Calculated properties

| Compound | Case | Method | Remark | Result |
|---|---|---|---|---|
| amorphous SiO<sub>2</sub> film surface with an areal OH density of 4.1/nm² | reaction O-H* + Ru(C6H6)(chd) → O-Ru(chd)(C6H6·H)* (Ru(C6H6)(chd) = (benzene)(1,3-cyclohexadiene)ruthenium), 1.45 nm² supercell | r2SCAN+rVV10 | one patch of a glass that a learned potential made; the slab has a lower form | Bader charge of the reacting O atom at the transition state -1.46 e; Bader charge of the reacting H atom at the transition state 0.44 e; Bader charge of the reacting Ru atom at the transition state 0.74 e; Bader charge of the reacting C atom at the transition state -0.15 e |
| amorphous Al<sub>2</sub>O<sub>3</sub> film surface with an areal OH density of 7.2/nm² | reaction O-[C3H9Si]* + MoCl5 → O-MoCl4* + [C3H9Si]Cl at a full inhibitor layer of (dimethylamino)trimethylsilane (bound by SiMe3(NMe2) + H* → SiC3H9* + C2H7N; 2.7 per nm²), 1.11 nm² supercell | r2SCAN+rVV10 | one patch of a glass that a learned potential made; the slab has a lower form | Bader charge of the reacting O atom at the transition state -1.28 e; Bader charge of the reacting Si atom at the transition state 2.87 e; Bader charge of the reacting Mo atom at the transition state 2.21 e; Bader charge of the reacting Cl atom at the transition state -0.60 e |